Calculated properties

We ran HSE12 on the (11-20) trigonal FeCo5Pd2 surface [P3m1] (5.1 Å thick) (remark: doubtful: the cells may be in different spin or electronic states, so their differences needn't come from the stated change) and found that its work function Φ is 4.42 eV.

We ran DFT (r2SCAN) on a neutral W vacancy (site 2 of 3) in TaW5Mo4 [P4/mmm] (40-atom cell) and found that its average DOS within approximately ±0.4 eV of the Fermi level is 0.522 states/eV per atom.

When Cl substituting for Se (site 3 of 5) in Hf3Ti2Se10 [P-3m1] (1 in 30) is calculated with r2SCAN+D3(BJ), the lattice parameter along the a axis is 3.666 angstrom, the c is 30.67 angstrom, the mean dopant–neighbour distance over the 3 closest atoms is 2.667 angstrom and the per-atom volume change ΔV/V0 is -0.509 %.

We ran DFT (r2SCAN) on a Zn_Cu center in tetragonal TiCuAl [I4mm] (1 out of 9) and found that its lattice parameter along the a axis is 2.843 angstrom, its c is 10.66 angstrom, its mean dopant–neighbour distance over the 12 closest atoms is 2.716 angstrom and its per-atom volume change ΔV/V0 is 0.662 %.